Computed values

β-Si3N4(0001), surface coverage 6.0 NH2 nm⁻² and 6.0 NH nm⁻², reaction N-H* + N-Si(SiCl3)Cl2* → (N)2Si(SiCl3)Cl* + HCl (later ligand exchange; following N-H* + Si2Cl6 → N-Si(SiCl3)Cl2* + HCl; the grafted Si is bonded to one NH of the surface; SiCl3 = trichlorosilyl), 1.50 nm² simulation cell; ωB97M-V//r2SCAN+rVV10 (remark: r2SCAN+rVV10 missed its lab check on barriers; may be largely strain; other bonds change too; the saddle may be that of another motion); reverse barrier (from the adsorbed products) 0.76 eV; overall barrier (largest rise from any state to a later one, desorption included) 1.78 eV
amorphous In-Ga oxide (In:Ga = 1:2), O vacancy (charge +1; the missing O was bonded to 1 In and 2 Ga; nearest metals Ga at 1.5 Å, Ga at 1.9 Å, In at 2.4 Å, Ga at 3.5 Å and Ga at 3.5 Å); HSE06 on r2SCAN geometries (remark: not checked against measurements; a learned potential made the glass; this form is never the stable one in HSE06); standard deviation of the whole ESR pattern from In, Ga and H hyperfine splittings 60.8 mT; standard deviation of the whole ESR pattern from In, Ga and H hyperfine splittings (without the nucleus that adds most) 25.2 mT; participation ratio of the spin (as a share of a cell of about 180 atoms) 0.043
a-Ta2O5 (4.7 OH/nm²), reaction O-H* + MoO2Br2 → O-MoOBr2(OH)*, in-plane cell area 1.27 nm², pressure of the gas 10 Pa; transition-state theory on HSE06-D3(BJ)//r2SCAN+rVV10 (remark: r2SCAN+rVV10 missed its lab check on sticking probabilities; a higher saddle may lie on the way; includes a surface proton's move; one patch of a glass that a learned potential made; other bonds change too; the slab has a lower form; with estimated vibrations); log10 of the rate constant of the reaction from the adsorbed state in s⁻¹ (250 °C) 10.7
amorphous InGaZnO4 with a low mass density of 4.75 g cm⁻³, Ga atom (bonded to 4 O at 1.83 to 1.86 Å) (the higher in coupling of 2 such), non-defective cell, melt-quench realization 8; LAK on r2SCAN geometries (remark: such values missed their lab check; a learned potential made the glass); quadrupole coupling C_Q of ⁷¹Ga -7.1 MHz
AlCpCl2 adsorbed on Al-terminated Al3Ta(110); rev-vdW-DF2; zero-point energy change on adsorption -0.01 eV; net Bader charge on the adsorbate -1.12 e; work function change on adsorption (one adsorbate per 1.4 nm²) -0.08 eV; highest harmonic wavenumber of the adsorbate 3131 cm-1
the aqueous cleavage of the Si-Ge bond of Si(OSiH3)2(GeH3)-GeH3 (a cluster model of SiGe under its native oxide) by OH⁻, 3 further explicit waters, etchant at 1 mol/L, associative path; ωB97M-V/SMD//B3LYP-D4 (remark: this method missed its lab check); electronic energy of the product complex relative to the separated reactants -177.2 kJ/mol
a-Al2O3 (7.2 OH/nm²), bis(tert-butylimido)bis(dimethylamido)molybdenum adsorbed on a full inhibitor layer of (dimethylamino)trimethylsilane (bound by SiMe3(NMe2) + H* → SiC3H9* + C2H7N; 2.7 per nm²), 1.11 nm² periodic slab model; transition-state theory on rev-vdW-DF2//r2SCAN+rVV10 (remark: not checked against measurements; crowded by its periodic images; one patch of a glass that a learned potential made; the slab has a lower form; with estimated vibrations); Arrhenius activation energy of molecular desorption (250 °C) 0.69 eV; log10 of the rate constant of molecular desorption in s⁻¹ (150 °C) 11.4; log10 of the rate constant of molecular desorption in s⁻¹ (250 °C) 13.0
cubic strontium titanate, substitutional Zn on the Ti site; HSE06; distance from the Zn atom to its nearest neighbour, O (charge +2) 1.92 Å; displacement of the Zn atom from the lattice site (charge +2) 0.20 Å; distance from the Zn atom to its nearest neighbour, O (charge +1) 1.89 Å; displacement of the Zn atom from the lattice site (charge +1) 0.30 Å; distance from the Zn atom to its nearest neighbour, O (charge -2) 2.05 Å; displacement of the Zn atom from the lattice site (charge -2) 0.00 Å
Ga2O3 in the amorphous phase, Ga atom (with a share of the trapped electrons; neighbours O at 1.90, 1.94 and 1.99 Å; nearest metal Ga at 2.46 Å; 1.87 Å from the defect) at an O vacancy (charge 0; the missing O was bonded to 3 Ga; nearest metals Ga at 1.7 Å, Ga at 1.9 Å, Ga at 3.1 Å, Ga at 3.2 Å and Ga at 3.7 Å); r2SCAN ΔSCF (remark: not checked against measurements; a learned potential made the glass; includes a lasting rearrangement of the glass); core-level Ga 2p binding-energy shift (relative to its element's mean in the defect-free film) -0.45 eV
clean molybdenum (110) surface, reaction OctPO3H2 → C8H18O3P* + H* (by C-H scission; OctPO3H2 = octylphosphonic acid), 1.54 nm² periodic slab model; rev-vdW-DF2//r2SCAN+rVV10 (remark: not checked against measurements); reaction energy (from the separated reactants to the adsorbed products) -2.60 eV
gas-phase reaction Mo(OtBu)4 → Mo(OH)(OtBu)3 + Me2C=CH2; ωB97M(2)//ωB97M-V (remark: not checked against measurements; the functionals disagree widely; a ground state's spin is unsure; the program warned about an electronic state; the products need a change of spin); activation enthalpy at 298 K (one step) 227.2 kJ/mol
4-atom copper cluster on the (111) surface of copper, lowest-energy isomer identified, without surface reaction; PBEsol (remark: the same calculation in r2SCAN+rVV10 missed its lab check); binding energy per atom against isolated adatoms (positive if bound) 0.33 eV; energy to detach one atom as an isolated adatom 0.58 eV; energy per atom relative to the bulk metal 0.63 eV; binding energy per atom against free atoms (positive if bound) 3.44 eV; energy to split into adsorbed clusters of 2 and 2 atoms 0.82 eV
β-phase ZrF4(100), reaction Zr* + F* + SiCl4(g) → ZrCl* + SiFCl3(g) at a top Zr atom (originally bonded to 6 F), in-plane supercell area: 1.54 nm2; rev-vdW-DF2//r2SCAN+rVV10 (remark: not checked against measurements); reaction energy of the ligand's uptake -0.21 eV
gas-phase adduct of Ru(C6H6) with CH3CH2I preceding oxidative addition to form Ru(C2H5)(C6H6)I, in the S = 1 spin state; ωB97X-D3(BJ); C-I distance (bond that the reaction breaks) 2.14 Å; C-I Mayer bond order (bond that the reaction breaks) 0.98; Ru-C distance (bond that the reaction forms) 3.81 Å; Ru-C Mayer bond order (bond that the reaction forms) 0.03; Ru-I distance (bond that the reaction forms) 2.62 Å; Ru-I Mayer bond order (bond that the reaction forms) 0.60
otherwise H-covered Ge(001)-2×1, strained by +1.5% in its plane, reaction Cl* + H* → HCl(g) (recombinative desorption; both atoms leave one Ge atom) with both atoms from the first of two neighbouring top atoms that aren't dimerised (GeH-Cl and GeH-H), 2.64 nm² cell; transition-state theory on ωB97M-V//r2SCAN+rVV10 (remark: r2SCAN+rVV10 missed its lab check on barriers); log10 of the rate constant of crossing the barrier in s⁻¹ (300 °C) -5.3; log10 of the rate constant of crossing the barrier in s⁻¹ (400 °C) -2.5; log10 of the rate constant of crossing the barrier in s⁻¹ (500 °C) -0.3
monoclinic hafnium oxide (space group P2_1/c), substitutional Mo on the Hf site, N↑ − N↓ equivalent to 1 μB at q = -3 and 0 μB at q = -4, higher-lying local minimum at q = -3; r²SCAN (remark: one charge is never the lowest (negative U); one charge would lose its carrier to a band); mass-weighted displacement ΔQ between the charge states (-3/-4) 2.78 amu^½ Å; largest displacement of an atom between the charge states (-3/-4) 0.22 Å
HCl on Si/Ti-terminated Ti5Si3(0001); RPBE//rev-vdW-DF2 (remark: the same calculation in rev-vdW-DF2 missed its lab check; the program warned about an electronic state); adsorption energy (negative if bound) -0.08 eV
silicon, Si–Sn defect pair (Si(i)–Sn(Si)), charge +1, spin 1/2, about Cs symmetry, nucleus: Si with 4 Si at 2.38 to 2.39 Å, 2.77 Å from the atom with the most spin; HSE06 (remark: this charge is never the stable one); net spin on the atom (in its Voronoi cell) 0.016 electrons; net s spin on the atom (in its PAW sphere) 0.011 electrons; net p spin on the atom (in its PAW sphere) -0.001 electrons; net d spin on the atom (in its PAW sphere) 0.002 electrons
bixbyite In2O3 (space group Ia-3), Ta on In's site, C2-symmetric In site, charge +2, no free-carrier scattering, 1e20 defects/cm³; r2SCAN + T-matrix and Boltzmann transport (remark: this method missed its lab check on dopants that give free carriers; the defect's scattering is probably a little low); reduction of the lattice thermal conductivity at 300 K 10 %; added thermal resistivity at 300 K 8.3 m K/kW
polar Pca2₁ phase of HfO2 with 3.12 cat.% Ca and compensating vacancies on 1.56% of O sites, (001) film with εxx = εyy = +2% in the film plane, one Hf31CaO63 SQS supercell, homogeneous reversal via space group Pbcm, O atoms traversing the cation planes; r2SCAN+rVV10; mean travel of the anions relative to the cations 0.722 Å; effective charge of an anion over its travel -2.08 e
aqueous reaction H2O + H14OSi9 (SMILES O[Si]12[SiH2][SiH]3[SiH2][SiH]([SiH2][SiH]1[SiH2]3)[SiH2]2) → H16O2Si9 (SMILES O[Si]1(O)[SiH2][SiH]2[SiH2][SiH2][SiH2][SiH]([SiH2]2)[SiH2]1), 1 M undissociated species in pure water, implicit solvent only; DLPNO-CCSD(T)/CBS//B3LYP-D4 plus ωB97M-V/SMD solvation (remark: checked against only a few measurements); Gibbs energy of reaction at 25 °C -66.1 kJ/mol
elementary step SiH(CH3)3* → Si(CH3)3* + H* on Si-covered Ru(0001) with 11.8 preadsorbed Si atoms per nm², periodic surface cell of 1.02 square nanometres; harmonic transition-state theory on optB88-vdW//rev-vdW-DF2 (remark: the same calculation in rev-vdW-DF2 missed its lab check on clean surfaces' barriers; the surface itself rearranges; counts from the reactant's rearranged layer; may be too fast, as any rise to the separated fragments isn't counted); log10 of the reaction probability per collision from the gas (300 °C) -1.5
the aqueous equilibrium [Ru(HO2)(OH)3(H2O)2] + H2O2 ⇌ [Ru(HO2)2(OH)2(H2O)2] + H2O, ligand, in any protonation state: peroxide; PBE0-D3(BJ)/SMD//B3LYP-D4 with no outer waters (remark: not checked against measurements, and ωB97M-V/SMD's mean absolute error on binding constants is 8.1 log units); log10 of the equilibrium constant at 25 °C 3.6
the reaction CoCp(CO)2(g) + 2 SiH3CH3(g) → CoSi2(s) + 7/2 C2H2(g) + 2 CO(g) + 5 H2(g); ωB97M(2) with measured sublimation enthalpies and rev-vdW-DF2's formation energy of the solid (remark: the same calculation in ωB97M-V missed its lab check); reaction enthalpy at 298 K 9.55 eV
the gas-phase dissociation SiHMe(OEt)⁻ → SiH(OEt) + CH3⁻; ωB97M-V//ωB97X-D3(BJ) (remark: not checked against measurements); dissociation energy at 0 K 3.21 eV
polycrystalline bcc W interconnect line with no liner, 2:1 depth:width trench, 295 K, diffuse surface scattering, grain length = wire width; LAK + a Boltzmann-Landauer line model (remark: not checked against measurements; some of the line model's inputs missed their lab checks); resistance per length (8 nm wide trench) 3020 Ω/μm; resistance per length (10 nm wide trench) 1610 Ω/μm; resistance per length (15 nm wide trench) 519 Ω/μm; resistance per length (20 nm wide trench) 237 Ω/μm; resistance per length (50 nm wide trench) 22.1 Ω/μm
reaction [Ru(C2H4NO2)(H2O)4]²⁺ ⇌ [Ru(C2H4NO2)(OH)(H2O)3]⁺ + H⁺ in aqueous solution, ligand, in any protonation state: glycinate; ωB97M-V/SMD//B3LYP-D4 with 12 explicit outer waters (remark: this method missed its lab check; the method's mean absolute error on like measurements is 1.6 log units); pKa at 25 °C 0.3; standard Gibbs energy of reaction at 25 °C 1.6 kJ/mol
ZrO2:Ge (6.25 cat%) in the monoclinic P21/c phase, Zr30Ge2O64 SQS supercell, one configuration, matched to the polar phase's (111) plane at -2% biaxial strain, own lowest-energy orientation; r2SCAN+rVV10 (remark: not checked against measurements; the monoclinic phase is strongly distorted); energy relative to the polar Pca21 film -23.9 meV per formula unit
gaseous SiBr3CH3, 10 Pa diluted in 100 Pa N2; unimolecular rate theory on PBE0-D3(BJ) (remark: the same calculation in ωB97M-V missed its lab check on main-group rates); log10 of the total one-step unimolecular decomposition rate in s⁻¹ (100 °C) -29.9; log10 of the total one-step unimolecular decomposition rate in s⁻¹ (200 °C) -20.5; log10 of the total one-step unimolecular decomposition rate in s⁻¹ (300 °C) -14.1; log10 of the total one-step unimolecular decomposition rate in s⁻¹ (400 °C) -9.5; temperature at which the total one-step unimolecular decomposition rate reaches 0.01 s⁻¹ 675 °C
normal-density amorphous SiO2 generated by bond switching, one CH4 molecule, closest guest–host pair H···O at 2.18 Å, in one cell's bottleneck, bounded by a ring of 7 Si plus 7 O and centred 2.29 Å from the nearest atom of the glass without the guest; r2SCAN on r2SCAN+rVV10 geometries (remark: not checked against measurements; the glass is a bond-switching model); barrier to permeation (highest point of the easiest path through the glass, relative to the free gas) 1.55 eV; barrier to diffusion (highest point of the easiest path through the glass, relative to the lowest site) 1.65 eV
elementary step *SiHF2 → *SiHF + *F on the Ni/Si-terminated (010) facet of NiSi in the cell setting with b < a < c; harmonic transition-state theory on RPBE//rev-vdW-DF2; log10 of the forward rate constant in s⁻¹ (200 °C) 9.6; log10 of the forward rate constant in s⁻¹ (300 °C) 10.1; log10 of the forward rate constant in s⁻¹ (400 °C) 10.4; log10 of the backward rate constant in s⁻¹ (300 °C, per site at unit coverages) 6.1
monoclinic niobium pentachloride (space group C2/m); rev-vdW-DF2 (remark: has imaginary modes); highest phonon frequency, without LO-TO splitting 417 cm-1; zero-point energy 0.033 eV/atom; vibrational entropy at 298 K per mole of formula units 216.6 J/(mol K)